With LAK on r²SCAN geometries, we obtain for an O atom (bonded to 2 In, 1 Ga and 1 Zn; 2.85 Å from the defect) at an O vacancy (charge +2; the missing O was bonded to 2 In and 1 Ga; nearest metals Ga at 1.9 Å, In at 2.4 Å, In at 2.6 Å, Ga at 3.5 Å and Ga at 3.5 Å) in amorphous InGaZnO4 (cooled at 270 K/ps) (remark: such values missed their lab check; a learned potential made the glass) a ¹⁷O quadrupole coupling C_Q (eQV_zz/h) of 3.48 MHz.
With HSE06 on r²SCAN geometries, we obtain for an O atom (bonded to 2 In and 2 Zn; 3.57 Å from the defect) at an O vacancy (charge 0; the missing O was bonded to 2 In and 1 Ga; nearest metals Ga at 1.5 Å, In at 1.8 Å, Zn at 3.2 Å, In at 3.3 Å and Zn at 3.4 Å) in amorphous oxide with a metal composition of In:Ga:Zn = 5:1:6 (remark: such values missed their lab check; a learned potential made the glass; includes a lasting rearrangement of the glass) a ¹⁷O quadrupole coupling C_Q (eQV_zz/h) of 5.19 MHz.
Calculations on an O atom (of a hydroxyl; neighbours In at 2.17 Å (which has 6 O), In at 2.17 Å (5 O), In at 2.18 Å (5 O); H at 1.048 Å; 1.05 Å from the defect) at interstitial H (charge -1; as a hydroxyl; nearest metals In at 2.7 Å, In at 2.8 Å, In at 2.8 Å, In at 2.8 Å and In at 2.9 Å) in amorphous In-Zn-O with In:Zn = 5:1 with LAK on r²SCAN geometries (remark: such values missed their lab check; a learned potential made the glass; metals trap two of the electrons, and in HSE06 such forms are almost never as stable as charge +1; includes a lasting rearrangement of the glass) yield a ¹⁷O quadrupole coupling C_Q (eQV_zz/h) of -2.22 MHz and an asymmetry ηQ of the quadrupole coupling tensor of 0.39.
With LAK on r²SCAN geometries, we obtain for an O atom (bonded to 4 In at 2.11 to 2.32 Å) in amorphous oxide with a metal composition of In:Ga:Zn = 10:1:1 (non-defective cell, melt-quench realization 1) (remark: such values missed their lab check; a learned potential made the glass) a ¹⁷O quadrupole coupling C_Q (eQV_zz/h) of 1.67 MHz.
Calculations on an O atom (bonded to 3 In and 1 Zn; 3.25 Å from the defect) at an O vacancy (charge 0; the missing O was bonded to 3 In and 1 Zn; nearest metals In at 1.2 Å, Zn at 2.1 Å, In at 2.3 Å, In at 3.1 Å and In at 3.2 Å) in amorphous In-Zn-O with In:Zn = 1:2 with HSE06 on r²SCAN geometries (remark: such values missed their lab check; a learned potential made the glass; the structure isn't a minimum in HSE06) yield a ¹⁷O quadrupole coupling C_Q (eQV_zz/h) of -2.49 MHz.
With r²SCAN with semicore states, we obtain for an O atom (bonded to 2 In, 1 Ga and 1 Zn at 1.95 to 2.15 Å) in amorphous oxide with a metal composition of In:Ga:Zn = 2:2:1 (non-defective cell, melt-quench realization 6) (remark: such values missed their lab check; a learned potential made the glass) a ¹⁷O quadrupole coupling C_Q (eQV_zz/h) of -2.00 MHz.
Calculations on an O atom (bonded to 2 In and 1 Ga at 1.93 to 2.16 Å) in amorphous oxide with a metal composition of In:Ga:Zn = 4:2:3 (non-defective cell, melt-quench realization 6) with HSE06 on r²SCAN geometries (remark: such values missed their lab check; a learned potential made the glass) yield a ¹⁷O quadrupole coupling C_Q (eQV_zz/h) of 4.51 MHz.
With LAK on r²SCAN geometries, we obtain for an O atom (bonded to 1 In, 1 Ga and 2 Zn; 2.97 Å from the defect) at an O vacancy holding one H (charge +1; as H on metal; the missing O was bonded to 2 In and 2 Zn; nearest metals Zn at 1.8 Å, In at 2.1 Å, In at 2.3 Å, Zn at 2.5 Å and In at 3.1 Å) in amorphous oxide with a metal composition of In:Ga:Zn = 1:1:2 (remark: such values missed their lab check; a learned potential made the glass) a ¹⁷O quadrupole coupling C_Q (eQV_zz/h) of -2.96 MHz.
Calculations on an O atom (bonded to 1 In, 1 Ga and 1 Zn; 3.29 Å from the defect) at an O vacancy (charge +2; the missing O was bonded to 1 In and 2 Zn; nearest metals In at 2.3 Å, Zn at 2.6 Å, Zn at 2.9 Å, Zn at 2.9 Å and Zn at 3.1 Å) in amorphous oxide with a metal composition of In:Ga:Zn = 1:3:6 with HSE06 on r²SCAN geometries (remark: such values missed their lab check; a learned potential made the glass) yield a ¹⁷O quadrupole coupling C_Q (eQV_zz/h) of 5.77 MHz.
With r2SCAN meta-GGA, we obtain for an O atom (bonded to 2 In, 1 Ga and 1 Zn; 3.91 Å from the defect) at an O vacancy (charge +2; the missing O was bonded to 1 In and 2 Ga; nearest metals Ga at 2.2 Å, In at 2.6 Å, Ga at 3.0 Å, Zn at 3.4 Å and In at 3.5 Å) in amorphous oxide with a metal composition of In:Ga:Zn = 1:3:2 (remark: such values missed their lab check; a learned potential made the glass; includes a lasting rearrangement of the glass) a ¹⁷O quadrupole coupling C_Q (eQV_zz/h) of -2.82 MHz and an asymmetry ηQ of the quadrupole coupling tensor of 0.32.
Calculations on an O atom (of a hydroxyl; neighbours In at 2.18 Å (which has 6 O), In at 2.21 Å (6 O); H at 0.980 Å; 0.98 Å from the defect) at interstitial H (charge -1; as a hydroxyl; nearest metals In at 2.3 Å, Zn at 2.4 Å, In at 2.6 Å, In at 2.7 Å and In at 3.4 Å) in amorphous oxide with a metal composition of In:Ga:Zn = 4:1:1 with LAK on r²SCAN geometries (remark: such values missed their lab check; a learned potential made the glass; it may ionize in a larger cell; metals trap two of the electrons, and in HSE06 such forms are almost never as stable as charge +1; includes a lasting rearrangement of the glass) yield a ¹⁷O quadrupole coupling C_Q (eQV_zz/h) of -5.72 MHz and an asymmetry ηQ of the quadrupole coupling tensor of 0.60.
With LAK on r²SCAN geometries, we obtain for an O atom (bonded to 2 In, 1 Ga and 1 Zn; 2.78 Å from the defect) at an O vacancy holding one H (charge -1; as H on metal; the missing O was bonded to 1 In, 1 Ga and 1 Zn; nearest metals In at 2.2 Å, In at 2.6 Å, Ga at 3.3 Å, Zn at 3.6 Å and Ga at 3.8 Å) in amorphous oxide with a metal composition of In:Ga:Zn = 2:1:1 (remark: such values missed their lab check; a learned potential made the glass; it may ionize in a larger cell; metals trap two of the electrons, and in HSE06 such forms are almost never as stable as charge +1; includes a lasting rearrangement of the glass) a ¹⁷O quadrupole coupling C_Q (eQV_zz/h) of 3.26 MHz.
With HSE06 on r²SCAN geometries, we obtain for an O atom (bonded to 2 In and 1 Zn; 3.30 Å from the defect) at interstitial H (charge +1; as a hydroxyl; nearest metals In at 2.3 Å, Zn at 2.5 Å, In at 2.6 Å, Zn at 3.0 Å and In at 3.1 Å) in amorphous oxide with a metal composition of In:Ga:Zn = 2:1:3 (remark: such values missed their lab check; a learned potential made the glass) a ¹⁷O quadrupole coupling C_Q (eQV_zz/h) of 3.91 MHz.
Calculations on an O atom (bonded to 3 In and 1 Zn; 3.99 Å from the defect) at interstitial H (charge -1; as H on metal; nearest metals In at 1.9 Å, In at 1.9 Å, In at 2.5 Å, In at 2.8 Å and Zn at 3.3 Å) in amorphous In-Ga-Zn oxide (In:Ga:Zn = 5:1:3) with LAK on r²SCAN geometries (remark: such values missed their lab check; a learned potential made the glass; usually not the lowest form at this charge) yield a ¹⁷O quadrupole coupling C_Q (eQV_zz/h) of 2.68 MHz.
Calculations on an O atom (bonded to 2 In, 1 Ga and 1 Zn; 2.73 Å from the defect) at interstitial H (charge -1; as H on metal; nearest metals In at 1.7 Å, Zn at 2.8 Å, In at 3.1 Å, Ga at 3.2 Å and Ga at 3.2 Å) in amorphous oxide with a metal composition of In:Ga:Zn = 3:2:1 with LAK on r²SCAN geometries (remark: such values missed their lab check; a learned potential made the glass; usually not the lowest form at this charge) yield a ¹⁷O quadrupole coupling C_Q (eQV_zz/h) of -3.16 MHz.
Calculations on an O atom (bonded to 2 In and 2 Zn at 1.98 to 2.21 Å) in amorphous In-Zn-O with In:Zn = 2:1 (non-defective cell, melt-quench realization 2) with HSE06 on r²SCAN geometries (remark: such values missed their lab check; a learned potential made the glass) yield a ¹⁷O quadrupole coupling C_Q (eQV_zz/h) of -3.28 MHz.